Simulation summary

DFT-r2SCAN predicts that Br at an interstitial site (Br_i) in cubic RuSi (Pm-3m) (minimum-energy Br site, neighbors: 2 Si and 4 Ru, with Si dislodged from host lattice sites) has a shortest Br-Si distance of 2.20 Å, a shortest Br-Ru distance of 2.45 Å and a distance of Br from the nearest ideal Si site (a vacated one) of 1.46 Å.